{"compound": "monoclinic HfO2", "space_group": "P21/c", "system": "Y on Hf's site next to Y on Hf's site, charge -1, spin 1/2, about C1 symmetry, nucleus: Hf with 7 O at 2.05 to 2.21 Å, 2.09 Å from the atom with the most spin", "method": "r²SCAN on HSE06 geometries", "remark": "a lower, rearranged state exists; the isotropic part lacks core polarization", "Hf-177 isotropic HFCC [MHz]": -21.1, "¹⁷⁷Hf anisotropic hyperfine parameter b (A∥ = a + 2b) [MHz]": -0.69}